First-principles data

DD-r2SCANH with spin-orbit coupling gives Ba₂CaWO₆ (barium calcium tungstate) in I4/m a DD-r2SCANH minimum direct gap minus fundamental gap of 0.02 eV.
DD-r2SCANH with spin-orbit coupling predicts that Cs2HfBrCl5 in Cm has a DD-r2SCANH minimum direct gap minus fundamental gap of 0.00 eV.
DD-r2SCANH with spin-orbit coupling gives CaIn₄P₄ in P3̄m1 a DD-r2SCANH minimum direct gap minus fundamental gap of 0.00 eV.
DD-r2SCANH with spin-orbit coupling gives In2Se3 in Cc a DD-r2SCANH minimum direct gap minus fundamental gap of 0.00 eV.
DD-r2SCANH with spin-orbit coupling gives CuAlSn2P4 in I-4 a DD-r2SCANH minimum direct gap minus fundamental gap of 0.03 eV.
DD-r2SCANH gives KPO₃ (potassium metaphosphate) in P2₁/c a DD-r2SCANH minimum direct gap minus fundamental gap of 0.00 eV.
DD-r2SCANH with spin-orbit coupling predicts that Ag₂GaS₂Cl in Cmc2₁ has a DD-r2SCANH minimum direct gap minus fundamental gap of 0.00 eV.
DD-r2SCANH gives LiCa₄B₃N₆ in Im3̄m a DD-r2SCANH minimum direct gap minus fundamental gap of 0.85 eV.
DD-r2SCANH with spin-orbit coupling predicts that NaSnN in P63mc has a DD-r2SCANH minimum direct gap minus fundamental gap of 0.28 eV.
DD-r2SCANH with spin-orbit coupling gives RbPbCl₃ (rubidium lead trichloride) in Cmcm a DD-r2SCANH minimum direct gap minus fundamental gap of 0.13 eV.
DD-r2SCANH with spin-orbit coupling gives Ra₂LaTaO₆ in C2/m a DD-r2SCANH minimum direct gap minus fundamental gap of 0.06 eV.
DD-r2SCANH with spin-orbit coupling gives PbLuInS4 in Pnma a DD-r2SCANH minimum direct gap minus fundamental gap of 0.41 eV.
DD-r2SCANH with spin-orbit coupling predicts that scheelite-type barium tungstate in I4₁/a has a DD-r2SCANH minimum direct gap minus fundamental gap of 0.06 eV.
DD-r2SCANH with spin-orbit coupling gives KAgTe in P4/nmm a DD-r2SCANH minimum direct gap minus fundamental gap of 0.00 eV.
DD-r2SCANH with spin-orbit coupling gives Cs₃BP₂ in C2/c a DD-r2SCANH minimum direct gap minus fundamental gap of 0.06 eV.
DD-r2SCANH with spin-orbit coupling predicts that CsSb₂F₇ in Fmm2 has a DD-r2SCANH minimum direct gap minus fundamental gap of 0.13 eV.
DD-r2SCANH with spin-orbit coupling predicts that SbI3 in C2/m has a DD-r2SCANH minimum direct gap minus fundamental gap of 0.08 eV.
DD-r2SCANH with spin-orbit coupling predicts that Cs₄SnSiP₄ in I222 has a DD-r2SCANH minimum direct gap minus fundamental gap of 0.43 eV.
DD-r2SCANH with spin-orbit coupling gives Cs₂VOF₅ in I4mm a DD-r2SCANH minimum direct gap minus fundamental gap of 0.00 eV.
DD-r2SCANH with spin-orbit coupling predicts that LuSc(BO₃)₂ in P2/c has a DD-r2SCANH minimum direct gap minus fundamental gap of 0.00 eV.
DD-r2SCANH with spin-orbit coupling predicts that Zn₂(NH₂)F₃ in C2 has a DD-r2SCANH minimum direct gap minus fundamental gap of 0.00 eV.
DD-r2SCANH with spin-orbit coupling predicts that Na₂SnSe₃ in Cc has a DD-r2SCANH minimum direct gap minus fundamental gap of 0.00 eV.
DD-r2SCANH with spin-orbit coupling gives La₂O₂Se (lanthanum oxyselenide) in P3̄m1 a DD-r2SCANH minimum direct gap minus fundamental gap of 0.25 eV.
DD-r2SCANH with spin-orbit coupling predicts that Ac₂MgSnO₆ in R3̄ has a DD-r2SCANH minimum direct gap minus fundamental gap of 0.12 eV.